Simulation summary

| formula | space group | system | method | remark | result | expt. |
|---|---|---|---|---|---|---|
| orthorhombic TiSnSe4 | Imma | (110) facet, 7.8 Å thick | r2SCAN | - | valence band maximum below the vacuum level 5.95 eV | - |
| triclinic Al3P2As | P1 | Ge_{As} (site 1 of 2), 1 of 4 replaced | PBE | - | lattice parameter a 3.909 Å; b-axis length 6.882 Å; lattice parameter c 10.51 Å; mean dopant–neighbour distance over the 4 closest atoms 2.478 Å; change in average atomic volume 0.420 % | - |
| α-germanium telluride | - | (11-20) facet, 4.2 Å thick | PBEsol | - | electron affinity χ 4.08 eV | GeTe (R3m): electron affinity 4.2 eV (2e+20 carriers per cm³, from Al-Al2O3-GeTe junction, tunnelling) |
| rhombohedral GaAlPSb | R3m | - | PBE | - | mean atomic volume 25.1 Å^3/atom | - |
| TlBiTe2 | R-3m | (11-20) surface, 4.5 Å film | PBEsol | - | average distance from each atom to its closest neighbor 2.974 Å; vertical distance between the film's topmost and bottommost nuclei 2.288 Å; smallest interatomic separation 2.877 Å | - |
| cubic gold | Im-3m | - | r2SCAN | - | mean Fermi speed 14.95 10⁵ m/s | - |
| anti-CdI2-type dititanium oxide | - | (10-10) facet, 10.3 Å thick | PBE | - | electron work function 3.60 eV | - |
| trigonal magnesium silicon nitride | P3m1 | - | PET-OMAD-S (machine-learned potential) | - | mean atomic volume 10.9 Å^3/atom | - |
| monoclinic zinc metavanadate | C2 | neutral Vac_{O} (site 3 of 3), 36-atom simulation cell | PBE | - | maximum host-atom displacement 1.131 Å | - |
| BaAl4 | I4/mmm | neutral Ba vacancy, under +1.5% of biaxial strain in the (001) plane, 25-atom cell | PBEsol | - | near-Fermi-level density of states (DOS, window half-width ≈ 0.4 eV) 0.319 states/eV per atom | - |
| hexagonal Sn3Si3N8 | P-6 | S_{N} (next to 3 Si), 1 of 16 replaced | PBEsol0 | doubtful | net μ_spin per cell 0.000 μ_B; maximum local spin moment 0.000 μ_B | - |
| trigonal Ga4Te3Se | P3m1 | Cd_{Ga} (site 4 of 4), 1 of 16 replaced | PBE+D3(BJ) | doubtful | net μ_spin per cell 0.178 μ_B; maximum local spin moment 0.022 μ_B | - |
| tungsten | - | (311) facet, 5.8 Å thick | PBE | - | electron work function 4.08 eV | work function 4.55 eV ((311) face, 300 K, thermionic electron beam method) |
| ScTiN2 | R-3m | neutral Ti-on-Sc antisite, 28-atom cell | PBEsol | - | average outward relaxation of the first-neighbor shell around the defect -0.043 Å; maximum host-atom displacement 0.043 Å | - |
| hexagonal actinium chloride | P63/m | Sr_{Ac}, doped with 25% strontium | r2SCAN | - | net μ_spin per cell 0.984 μ_B; maximum local spin moment 0.109 μ_B | - |
| rhombohedral In7PAs6 | R3 | neutral P_{In} (site 2 of 3), supercell size: 28 atoms, reference: pure elements | PBEsol | - | energy of formation 2.07 eV | - |
| rhombohedral SnZnSe2 | R3m | two-dimensional structure, 3-layer | PBE+D3(BJ) | doubtful | valence band maximum below the vacuum level 6.12 eV | - |
| trigonal zinc silicon nitride | P3m1 | (11-20) facet, 4.6 Å thick | PBEsol+U | doubtful: it includes the strain energy of another functional's geometry | surface energy 1.63 J m⁻² | - |
| orthorhombic SiGe2N4 | Imma | - | PBEsol | - | enthalpy of formation -0.47 eV/atom | - |
| monoclinic Sn2Si3C4Ge | Cm | neutral Ge_{C} (site 3 of 4), 30-atom simulation cell | r2SCAN | - | near-Fermi-level density of states (DOS, window half-width ≈ 0.4 eV) 0.092 states/eV per atom | - |
| Ca2NI | R-3m | - | PBE | doubtful: it includes the strain energy of another functional's geometry | enthalpy of formation -1.21 eV/atom | - |
| monoclinic Cd5STe4 | Cm | - | PBE | - | calculated bandgap 0.27 eV | - |
| monoclinic CaPbF4 | P21/m | - | PET-MAD-S 1.6 (machine-learned potential) | - | lowest Γ-point phonon frequency excluding acoustic modes (imaginary reported as negative) 56.79 1/cm | - |
| TaSnS3Se | Pm | sheet, 1 layer | PBE | - | electron work function 5.38 eV | - |